formula  symmetry  system  method  remark  result
germanium  No. 227  substitutional In on the Ge site at the 30° Shockley partial dislocation, Burgers vector 1/6⟨112⟩, line along ⟨110⟩, glide plane (111), core structure: glide set, with its core atoms paired along the line, one defect per 16.1 Å of line  dielectric-dependent r2SCAN hybrid on r2SCAN geometries  the same calculation in r2SCAN missed its lab check in Si; an electronic state is unsure  binding energy to the dislocation (positive if they attract, charge -1) 0.43 eV
nickel monoaluminide  No. 221  vacancy-mediated vanadium diffusion, occupying the Al lattice site, associated with a missing Al atom  RPBE on r2SCAN geometries  not checked against measurements; in the lowest pair an atom of Ni has filled the Al vacancy and left its own site empty  solute-vacancy binding energy (positive if they attract) 0.12 eV
gas-phase reaction of AlF3 with CH3C(O)OH to form Al(CH3C(O)O)F2 by proton transfer and HF elimination  -  -  ωB97X-D3(BJ)  -  activation entropy at 298 K and 1 bar (from separated reactants, singlet path) -161.7 J/(mol K); zero-point contribution to the activation enthalpy (from separated reactants, singlet path) -0.1 kJ/mol
Ru at the Rh/TiN coincidence phase boundary with (111) planes facing each other and N-terminated TiN  -  solute on the most open Rh site, one per 1.00 nm², 16:13 cell match, 13.9° rotation, TiN strain -0.4% and -0.4%  r2SCAN  not checked against measurements; an idealized interface, with no sites tried inside the TiN  segregation energy from a substitutional site in bulk Rh (negative if bound) -0.04 eV
a Ga dangling bond (backed by three N) near the interface of SiO2 on the polar faces of GaN  -  0.7 Å into the GaN from interface 1, the Ga face, (0001), of GaN against SiO2, total charge 0, reaction: among the atoms of Ga-H + HCl, a step that breaks Ga-H and O-H and forms Ga-Cl and H-H  r2SCAN+rVV10  one path at one site in one model; a more direct path may be much lower; not checked against measurements  forward barrier 0.41 eV; reverse barrier 0.55 eV
the Si adatom on Si-terminated C11b MoSi2(101)  -  ideal cut, lowest-energy termination  PBEsol + transition-state theory with r2SCAN vibrations  the same calculation in r2SCAN missed its lab check on pure metals' adatoms; this ideal face wouldn't be stable in equilibrium  log10 of the defect's own diffusion coefficient in cm²/s at 300 °C (across [010]) -7.2
Al2SbAs  P-4m2  interstitial F, an ordered alloy  r2SCAN+rVV10  -  distance from the F atom to its nearest neighbour, Al (charge +1) 1.76 Å; distance from the F atom to its nearest neighbour, Al (charge 0) 1.97 Å
wurtzite AlN  P63mc  Os on Al's site, charge -2, spin 3/2, about C3v symmetry, nucleus: Al with 4 N at 1.82 to 1.93 Å, 2.84 Å from the atom with the most spin, mean of 3 alike  DD-PBE0 on HSE06 geometries  -  quadrupole coupling eQVzz/h of ²⁷Al -6.28 MHz; net spin on the atom (in its Voronoi cell) 0.030 electrons
molybdenum disulfide  -  PKA on the Mo sublattice, 2H form, one trajectory with 42.8 eV transferred to an atom bound to 6 sulfur atoms, supercell of 150 atoms at 0 K on the r2SCAN+rVV10 lattice, initial momentum approx. 3° off [-1010] and 38° off the direction toward a bonded neighbour, its line passing 1.5 Å from the S site 1.9 Å further on  r2SCAN molecular dynamics  -  distance of the struck atom from its site (at 765.1 fs) 3.06 Å; distance of the struck atom from its site (at 1147.15 fs) 3.38 Å
H_i defect in amorphous In-Mg oxide, cation ratio In:Mg = 5:1  -  sample size 18 (sites that can act as electron traps), Fermi level at EC  HISS  a learned potential made the glass; not checked against measurements  share of sites whose stable charge is +1 100 %
reaction of adsorbed HI with adsorbed F to give adsorbed HF and adsorbed I on Rh(111) pre-covered with 11.9 F atoms per nm²  -  supercell area of 1.01 nm²  harmonic transition-state theory on optB88-vdW//rev-vdW-DF2  the same calculation in rev-vdW-DF2 missed its lab check on clean surfaces' barriers; an adsorbed state may be short-lived; the path may rise further; only an estimate, as no saddle converged  log10 of the backward rate constant in s⁻¹ (300 °C, per site at unit coverages) -10.1
Cl on O's site in amorphous In-Ga-Zn oxide (In:Ga:Zn = 1:1:2)  -  mean over sites  DD-PBE0  a learned potential made the glass; not checked against measurements; the sites that gave a value needn't be typical  Fermi level, counted upwards from the conduction band minimum, at which the ion takes two electrons and parts into a neutral O vacancy and a distant ion (charge +1) -0.06 eV
SiHCl3 adsorbed on a free monolayer of WSe2  -  coverage 0.66 per nm², intact  r2SCAN+rVV10  -  deformation energy of the surface 0.00 eV; deformation energy of the adsorbate 0.00 eV; interaction energy of the deformed adsorbate and surface -0.37 eV; nonlocal dispersion term of the adsorption energy -0.29 eV; zero-point energy change on adsorption 0.01 eV; highest harmonic wavenumber of the adsorbate 2300 cm-1
bare α-Al2O3(1-102)  -  etch step CHF3(g) → CHF2 (on 1 Al and 1 O) + F (on 1 Al) (CHF3 breaking its C-F bond), 1.22 nm² cell  r2SCAN+rVV10  -  F-C distance at the transition state (a bond that the reaction breaks) 2.13 Å; lower bound on the transition state's imaginary frequency 246 cm-1
wurtzite gallium nitride  No. 186  beryllium-manganese pair (Be_Ga–Mn_Ga), charge -1, spin 2, about Cs symmetry, nucleus: Ga with 4 N at 1.95 to 1.96 Å, 3.18 Å from the atom with the most spin  HSE06  the isotropic part lacks core polarization  isotropic ⁶⁹Ga hyperfine coupling a 9.83 MHz; axial ⁶⁹Ga hyperfine coupling b (A∥ = a + 2b) 0.72 MHz
α-quartz SiO2(0001) with 9.7 geminal silanols per nm²  -  etch step (*O)2Si(OH)2 + HCl(g) + H2O(g) → (*O)2SiCl(OH) + H2O(g) + H2O(g) (HCl replacing OH, with H2O as the proton's relay), 1.44 nm² cell  RPBE//r2SCAN+rVV10  r2SCAN+rVV10 missed its lab check on barriers; a higher saddle may lie on the way; the saddle covers only a later part of the step; the saddle covers only part of the step  reverse barrier (from the adsorbed products) 0.74 eV